First-principles data

At the r2SCAN level, AuRhLa$_{4}$ (#124) shows an elastic constant C$_{11}$ of 67.3 GPa, an elastic constant C$_{12}$ of 61.0 GPa, an elastic constant C$_{13}$ of 34.7 GPa, an elastic constant C$_{33}$ of 60.8 GPa, an elastic constant C$_{44}$ of 6.8 GPa and an elastic constant C$_{66}$ of 6.7 GPa.
At the r2SCAN level, Ti$_{3}$ScAs$_{2}$ (#107) shows an elastic constant C$_{11}$ of 185 GPa, an elastic constant C$_{12}$ of 96.0 GPa, an elastic constant C$_{13}$ of 75.8 GPa, an elastic constant C$_{33}$ of 259 GPa, an elastic constant C$_{44}$ of 75.2 GPa and an elastic constant C$_{66}$ of 113 GPa.
At the r2SCAN level, GaZn$_{2}$Mg (#123) shows an elastic constant C$_{11}$ of 125 GPa, an elastic constant C$_{12}$ of 43.0 GPa, an elastic constant C$_{13}$ of 39.8 GPa, an elastic constant C$_{33}$ of 118 GPa, an elastic constant C$_{44}$ of 20.5 GPa and an elastic constant C$_{66}$ of 16.6 GPa.
According to r2SCAN, Pd$_{2}$Ni$_{2}$Ti$_{2}$ZrAs$_{4}$ (#6) has an elastic constant C$_{11}$ of 200 GPa, an elastic constant C$_{12}$ of 103 GPa, an elastic constant C$_{13}$ of 92.5 GPa, an elastic constant C$_{22}$ of 217 GPa, an elastic constant C$_{23}$ of 113 GPa and an elastic constant C$_{33}$ of 250 GPa.
At the r2SCAN level, Ca3Si2O6(OH)2·2H2O (Cc) shows an elastic constant C$_{46}$ of -5.3 GPa.
At the r2SCAN+rVV10 level, C$_{12}$H$_{16}$F$_{4}$O$_{4}$ (#2) shows an elastic constant C$_{45}$ of 2.2 GPa, an elastic constant C$_{46}$ of -0.7 GPa and an elastic constant C$_{56}$ of 0.2 GPa.
At the r2SCAN level, Zn$_{2}$Cu$_{2}$MgLa (#164) (remark: elastically unstable) shows an elastic constant C$_{11}$ of 131 GPa, an elastic constant C$_{12}$ of 54.7 GPa, an elastic constant C$_{13}$ of 53.1 GPa, an elastic constant C$_{33}$ of 96.2 GPa, an elastic constant C$_{44}$ of -4.1 GPa and an elastic constant C$_{14}$ of 4.7 GPa.
According to r2SCAN+rVV10, C$_{6}$H$_{11}$NO$_{2}$ (#2) has an elastic constant C$_{24}$ of -2.3 GPa, an elastic constant C$_{25}$ of 0.7 GPa, an elastic constant C$_{26}$ of -8.1 GPa, an elastic constant C$_{34}$ of -2.1 GPa, an elastic constant C$_{35}$ of 0.8 GPa and an elastic constant C$_{36}$ of -2.0 GPa.
According to r2SCAN, Ru$_{10}$MnNb$_{5}$B$_{4}$ (#83) has an elastic constant C$_{16}$ of -5.8 GPa.
At the r2SCAN level, Pd$_{4}$Ca$_{2}$GeSb$_{3}$ (#115) shows an elastic constant C$_{11}$ of 102 GPa, an elastic constant C$_{12}$ of 68.4 GPa, an elastic constant C$_{13}$ of 85.9 GPa, an elastic constant C$_{33}$ of 127 GPa, an elastic constant C$_{44}$ of 11.8 GPa and an elastic constant C$_{66}$ of 17.5 GPa.
At the r2SCAN level, betaII-ZnLi$_{2}$SiO$_{4}$ shows an elastic constant C$_{11}$ of 230 GPa, an elastic constant C$_{12}$ of 73.6 GPa, an elastic constant C$_{13}$ of 62.6 GPa, an elastic constant C$_{22}$ of 155 GPa, an elastic constant C$_{23}$ of 51.0 GPa and an elastic constant C$_{33}$ of 183 GPa.
At the r2SCAN level, Zn$_{9}$AgCo$_{2}$ (#123) shows an elastic constant C$_{11}$ of 149 GPa, an elastic constant C$_{12}$ of 82.7 GPa, an elastic constant C$_{13}$ of 103 GPa, an elastic constant C$_{33}$ of 153 GPa, an elastic constant C$_{44}$ of 72.7 GPa and an elastic constant C$_{66}$ of 65.2 GPa.
According to r2SCAN+U, NiMg$_{3}$O$_{4}$ (#65) has an elastic constant C$_{44}$ of 139 GPa, an elastic constant C$_{55}$ of 114 GPa and an elastic constant C$_{66}$ of 138 GPa.
At the r2SCAN+rVV10 level, GaYSr$_{2}$Te$_{5}$ (#36) shows an elastic constant C$_{11}$ of 80.3 GPa, an elastic constant C$_{12}$ of 18.4 GPa, an elastic constant C$_{13}$ of 26.6 GPa, an elastic constant C$_{22}$ of 49.5 GPa, an elastic constant C$_{23}$ of 26.3 GPa and an elastic constant C$_{33}$ of 53.1 GPa.
According to r2SCAN, Cu$_{6}$La$_{4}$CaS$_{10}$ (#2) has an elastic constant C$_{44}$ of 42.8 GPa, an elastic constant C$_{55}$ of 36.6 GPa, an elastic constant C$_{66}$ of 47.1 GPa, an elastic constant C$_{14}$ of -3.0 GPa, an elastic constant C$_{15}$ of 0.8 GPa and an elastic constant C$_{16}$ of 1.6 GPa.
According to r2SCAN, Ga$_{2}$Au$_{2}$AgCu$_{2}$ (#12) has an elastic constant C$_{11}$ of 178 GPa, an elastic constant C$_{12}$ of 123 GPa, an elastic constant C$_{13}$ of 109 GPa, an elastic constant C$_{22}$ of 109 GPa, an elastic constant C$_{23}$ of 108 GPa and an elastic constant C$_{33}$ of 124 GPa.
According to r2SCAN, WMgB$_{4}$ (#191) has an elastic constant C$_{11}$ of 630 GPa, an elastic constant C$_{12}$ of 85.2 GPa, an elastic constant C$_{13}$ of 55.9 GPa, an elastic constant C$_{33}$ of 398 GPa and an elastic constant C$_{44}$ of 139 GPa.
At the r2SCAN+rVV10 level, InScMgBr$_{6}$ (#149) shows an elastic constant C$_{11}$ of 43.0 GPa, an elastic constant C$_{12}$ of 20.3 GPa, an elastic constant C$_{13}$ of 14.8 GPa, an elastic constant C$_{33}$ of 17.8 GPa, an elastic constant C$_{44}$ of 8.9 GPa and an elastic constant C$_{15}$ of -5.5 GPa.
At the r2SCAN+rVV10 level, C$_{12}$H$_{14}$Cu$_{3}$N$_{16}$O$_{6}$ (#2) shows an elastic constant C$_{11}$ of 43.1 GPa, an elastic constant C$_{12}$ of 12.2 GPa, an elastic constant C$_{13}$ of 9.7 GPa, an elastic constant C$_{22}$ of 20.6 GPa, an elastic constant C$_{23}$ of 12.1 GPa and an elastic constant C$_{33}$ of 30.8 GPa.
At the r2SCAN+rVV10 level, Sn$_{2}$SrI$_{6}$ (#12) shows an elastic constant C$_{44}$ of 6.7 GPa, an elastic constant C$_{55}$ of 6.6 GPa, an elastic constant C$_{66}$ of 6.9 GPa, an elastic constant C$_{15}$ of 1.9 GPa, an elastic constant C$_{25}$ of 0.6 GPa and an elastic constant C$_{35}$ of 2.3 GPa.
At the r2SCAN level, BiGa$_{2}$AlB$_{4}$O$_{12}$ (#5) shows an elastic constant C$_{46}$ of -10.5 GPa.
At the r2SCAN level, Na$_{5}$H$_{7}$Se$_{4}$O$_{18}$ (#2) shows an elastic constant C$_{45}$ of 3.3 GPa, an elastic constant C$_{46}$ of 1.9 GPa and an elastic constant C$_{56}$ of -2.4 GPa.
According to r2SCAN, PtPd$_{2}$Ta (#139) has an elastic constant C$_{11}$ of 336 GPa, an elastic constant C$_{12}$ of 234 GPa, an elastic constant C$_{13}$ of 186 GPa, an elastic constant C$_{33}$ of 348 GPa, an elastic constant C$_{44}$ of 121 GPa and an elastic constant C$_{66}$ of 141 GPa.
At the r2SCAN+rVV10 level, PtSO4 (Ibam) shows an elastic constant C$_{11}$ of 187 GPa, an elastic constant C$_{12}$ of 16.2 GPa, an elastic constant C$_{13}$ of 141 GPa, an elastic constant C$_{22}$ of 40.4 GPa, an elastic constant C$_{23}$ of 17.3 GPa and an elastic constant C$_{33}$ of 252 GPa.